Computed values

According to r2SCAN meta-GGA, a Zn atom (bonded to 4 O; 2.57 Å from the defect) at interstitial H (charge -1; as a hydroxyl; nearest metals Zn at 2.3 Å, Zn at 2.5 Å, Zn at 2.6 Å, In at 2.7 Å and Ga at 3.3 Å) in amorphous-phase InGaZnO4 (remark: not checked against measurements; a learned potential made the glass; it may ionize in a larger cell; metals trap two of the electrons, and in HSE06 such forms are almost never as stable as charge +1; without the cell's charged background, about 0.2 eV higher per unit of positive charge; with the core hole its sign may differ) has an initial-state Zn 1s binding-energy shift (relative to its element's mean in the defect-free film) of -0.21 eV and an initial-state Zn 1s binding-energy shift (relative to the same atom without the defect) of 0.32 eV.